At the r2SCAN level, Sn2LaCsO6 (P4/mmm) (-0.5% uniaxial strain along [001]) shows a cell parameter a of 4.128 Å, a unit-cell edge length c of 8.181 Å, a D_calc of 7.208 g/cc, an average nearest-neighbour interatomic distance of 2.214 Å, a d_min(Sn–first shell) of 2.042 Å and a longest Sn–neighbour distance in the first coordination sphere of 2.088 Å.